DFT results

| Formula | Space group | System | Theory | Remark | Mean transverse strain ε<sub>trans</sub> [%] |
|---|---|---|---|---|---|
| AlInO<sub>3</sub> | P6<sub>3</sub>/mmc | uniaxial strain ε = +0.5% along [0001] | PBEsol | - | -0.152 |
| ReSnS<sub>2</sub>Se<sub>2</sub> | P3m1 | uniaxial strain ε = -2% along [11-20] | PBE+D3(BJ) | - | 0.829 |
| ordered Sn<sub>0.1</sub>Si<sub>0.9</sub> | I-4m2 | uniaxial strain ε = -1% along [001] | PBEsol | - | 0.295 |
| Ni<sub>4</sub>CoSi<sub>10</sub> | R-3m | uniaxial strain ε = +1% along [0001] | PBEsol | - | -0.241 |
| RuWTa<sub>2</sub> | P4/mmm | uniaxial strain ε = +3% along [110] | PBEsol | - | -0.923 |
| ordered W<sub>0.5</sub>Mo<sub>0.5</sub>Co<sub>3</sub> | P-6m2 | uniaxial strain ε = -1.5% along [11-20] | PBE | - | 0.392 |
| Sc<sub>3</sub>NSe<sub>3</sub> | P-62m | uniaxial strain ε = +1.5% along [11-20] | PBEsol | - | -0.351 |
| ZnCd<sub>2</sub>Pt | P4/mmm | uniaxial strain ε = +2% along [001] | PBEsol | doubtful | -0.797 |
| AlFeBi₂O₆ | R3 | uniaxially strained by +0.75% along [0001] | PBEsol | not the ground state | -0.112 |
| Zn<sub>4</sub>Hg<sub>4</sub>S<sub>7</sub>Se | P3m1 | uniaxial strain ε = -4.5% along [0001] | PBE | - | 1.486 |
| wurtzite cadmium(II) selenide | P6<sub>3</sub>mc | uniaxial strain ε = +3% along [0001] | PBEsol | - | -0.931 |
| GaB12C2 | R-3m | +2.4% uniaxial strain along [0001] | PBEsol | - | -0.201 |